1. the reaction SiH2Br2* → SiH2Br* + Br* on Mo(321): harmonic transition-state theory on RPBE//rev-vdW-DF2 (remark: it probably has a faster way to split; the saddle is mainly another motion than the bond's breaking; further bonds break past the saddle) log10 of the rate constant of the forward reaction in s⁻¹ at 200 °C 12.0, log10 of the rate constant of the forward reaction in s⁻¹ at 300 °C 12.1, log10 of the rate constant of the forward reaction in s⁻¹ at 400 °C 12.1, log10(k<sub>rev</sub>/s⁻¹) at 300 °C, per site at unit coverages -15.8, log10 of the reactive sticking probability at 300 °C -4.2
2. reaction Cu(hfac)(cod)* → Cu(hfac)* + cod* on Al-terminated θ-CuAl2(001) precovered with 13.7 H per nm², 1.83 nm² cell, cod: 1,5-cyclooctadiene, hfac: hexafluoroacetylacetonate: rev-vdW-DF2 (remark: this method missed its lab check on clean surfaces' barriers; the barrier may be too high, as the path starts above the reactants' lowest state; the surface itself rearranges; the layer rearranges into a higher form than its reference, and a lower one may exist; may include a further rebuilding of the surface; the path may rise further; any barrier to entering the layer is left out; only an estimate, as no saddle converged; further bonds break past the saddle) saddle-point energy with respect to the gaseous reactant -2.02 eV
3. glassy Ga<sub>2</sub>O<sub>3</sub>, reaction Ga-O + H2 → Ga-H + H-O of one molecule with one Ga-O bond, single typical site: bond length 1.84 Å, Ga under attack with 5 O neighbors, departing O with 3 Ga neighbors and angles to the bond of 99° and 129°: transition-state theory on r²SCAN+rVV10 (remark: not checked against measurements; a learned potential made the glass; other bonds change too; the search is unsure in glasses with a metal; reducing the cations instead may be far more favourable; the attacked bond doesn't fully break; no tunnelling or back reaction) log₁₀ of the elementary-step rate constant in s⁻¹ once the molecule has reached the bond, at 400 °C -3.7, log10 of the rate in s⁻¹, normalized per bond, at the equilibrium gas loading for 1 bar and 400 °C -9.7, log₁₀ of the elementary-step rate constant in s⁻¹ once the molecule has reached the bond, at 900 °C 2.8, log10 of the rate in s⁻¹, normalized per bond, at the equilibrium gas loading for 1 bar and 900 °C -2.8
4. baddeleyite (zirconia), palladium-for-zirconium substitution (PdZr), charge -1, spin 1/2, about C1 symmetry, nucleus: O with 3 Zr at 2.09 to 2.20 Å and 1 Pd at 2.25 Å, 2.25 Å from the atom with the most spin: DFT-HSE06 p-orbital spin population in the atom's PAW sphere 0.081 electrons
5. aqueous Si-Ge scission with F⁻ as the etching species (SiH<sub>2</sub>(GeH<sub>3</sub>)-GeH<sub>3</sub> cluster for SiGe), etchant at 1 mol/L, no additional explicit waters, associative path: ωB97M-V/SMD//B3LYP-D4 (remark: this method missed its lab check; rough, as its top isn't a saddle; with so few waters the barrier may be far off; ωB97M-V's barriers for Ge and SiGe are far above those from measured etch rates) Gibbs free energy barrier at 25 °C (largest rise from the reactants or any preceding minimum) 24.5 kJ mol⁻¹, log10(k<sub>Eyring</sub>/s⁻¹) per bond at 25 °C with 1 mol/L etchant 8.5
6. V_N defect in the interface region of Al<sub>2</sub>SiO<sub>5</sub> on GaN(0001), in GaN, 4.1 Å from interface 1 (GaN (0001), Ga face, against Al<sub>2</sub>SiO<sub>5</sub>), 4 Ga neighbours: DFT-HSE06 (remark: one site in one model) total spin magnetic moment (q = +2) 1 μB, d(Ga–Ga), shortest across the vacancy in the +2 charge state 3.44 Å, maximum Hirshfeld spin moment on a single atom (Ga), charge state +2 0.17 μB
7. α-cristobalite SiO<sub>2</sub>(101) surface with 4.9 single silanol groups per nm², O atom (in C5H14OSbSiTe; bonded to C and Sb; accepting an H bond from O) of the adsorbed product of the step O-Sb(OEt)2* + Te(SiMe3)2 → O-Sb(OEt)(Te(SiMe3))* + SiMe3(OEt) (earlier: Sb(OEt)3 binds at O-H and loses OEt as EtOH), coverage = 0.61/nm2: r²SCAN on r²SCAN+rVV10 geometries (remark: the product may have lower forms) Bader charge on O in the ground state -1.18 e
8. the reaction Ti(N(CH3)2)3(Cp)* → Ti(cyclo[CCHCHCHCH])(N(CH3)2)3* + H* on Si-terminated C54-TiSi2(111) precovered with 4.4 I per nm², 1.82 nm² cell: RPBE//rev-vdW-DF2 (remark: the layer rearranges into a higher form than its reference, and a lower one may exist) saddle-point energy with respect to the gaseous reactant 3.61 eV
9. gas-phase dissociative electron attachment e⁻ + Mg(tBu)2 → Mg(tBu)⁻ + tBu: PBE0-D3(BJ)//ωB97X-D3(BJ) (remark: not checked against measurements) thermochemical threshold E<sub>th</sub>(0 K) 0.77 eV
10. monoclinic hafnium oxide (space group P2<sub>1</sub>/c), phosphorus-for-oxygen substitution (PO), net defect charge -1, phosphorus shifted from the triply coordinated oxygen position on relaxation: DFT-HSE06 d(P–O) for the nearest O atom among the neighbours of P and of its original site 2.75 Å, P–O bond-stretching force constant (closest O atom among the neighbours of P and of its original site) 4.1 eV/Å², P–O distance for the 2nd nearest O atom among the neighbors of P and of its initial site 2.90 Å, P–O stretching force constant for the 2nd nearest O atom among the neighbors of P and of its initial site 3.0 eV/Å²
11. Si–Cl bond-breaking reaction of Si(SiH<sub>3</sub>)<sub>3</sub>–Cl, a cluster model for Si following halogen-based etching, with HF<sub>2</sub>⁻(aq), etchant at 1 mol/L, no additional explicit waters, associative path: r²SCAN-D4/SMD//B3LYP-D4 (remark: this method missed its lab check; the change with temperature is unreliable; rough, as its top isn't a saddle; with so few waters the barrier may be far off) log10(k<sub>Eyring</sub>/s⁻¹) per bond at 80 °C with 1 mol/L etchant 8.4
12. the reaction CH3C(CH2)N* → CH2C(CH2)N* + H* on NiAl(100): non-spin-polarized r²SCAN+rVV10//rev-vdW-DF2 in VASP (remark: the same calculation in rev-vdW-DF2 missed its lab check; these minima needn't be the lowest) E<sub>a</sub>,fwd (from the adjacent pre-TS minimum) 1.000 eV, reverse activation barrier from the local minimum immediately after the transition state 0.162 eV
13. glassy Zr<sub>2</sub>Al<sub>2</sub>O<sub>7</sub>, reaction Al-O + HCl → Al-Cl + H-O of one molecule with one Al-O bond, attack on Al in one AlO4 unit, breaking a representative 1.83 Å bond to O with 3 Al and 1 Zr neighbors at 92°, 101° and 110° to that bond: r²SCAN+rVV10 (remark: this method missed its lab check on reaction energies; a learned potential made the glass; other bonds change too; the search is unsure in glasses with a metal; the molecule falls apart with no barrier; the attacked bond doesn't fully break; includes a lasting rearrangement of the glass) reaction free energy (25 °C, 1 bar of each gas) 2.48 eV, reaction free energy (400 °C, 1 bar of each gas) 3.10 eV, reaction free energy (900 °C, 1 bar of each gas) 3.90 eV
14. Ru(0001) with 0.25 ML of O in hcp hollows, (2×2), band of the umbrella of CH3 bonded to Pt (the higher in wavenumber of 2 such; one mode per cell) at the reacting site after the step Pt(MeCp)Me3 → C9H15Pt* + H* (Pt(MeCp)Me3 dissociates at a C-H bond of the ring's methyl), 1.0 nm² per periodic cell: rev-vdW-DF2 (remark: not checked against measurements; the product may have lower forms) IR intensity per cell with the field normal to the surface 31 km/mol
15. cubic Y2O3 (space group Ia-3), Zn on Y's site, charge -2, spin 1/2, on the Y site with 6 O at a mean 2.28 Å, about C1 symmetry, nucleus: Y with 6 O at 2.25 to 2.36 Å, 3.15 Å from the atom with the most spin: PBEsol on HSE06 geometries (remark: this charge is never the stable one) Voronoi spin population of the atom 0.069 electrons
16. reaction AlH3(N(CH3)3)* → AlH2(N(CH3)3)* + H* on Al-terminated γ-TiAl(110) precovered with 7.3 Br per nm², slab cell with a surface area of 1.37 nm²: harmonic transition-state theory on rev-vdW-DF2 (remark: this method missed its lab check on clean surfaces' barriers; the surface itself rearranges; the layer rearranges into a lower form than its reference; an adsorbed state may be short-lived; it may split as it lands; the layer has a lower arrangement that the search missed; counts from the reactant's rearranged layer; the top may be too high, as its layer is in a higher form than the reactant's; may include a further rebuilding of the surface; may be too fast, as any rise to the separated fragments isn't counted) log10 of the rate constant of the forward reaction in s⁻¹ at 200 °C 11.0, log10 of the rate constant of the forward reaction in s⁻¹ at 300 °C 11.4, log10 of the rate constant of the forward reaction in s⁻¹ at 400 °C 11.6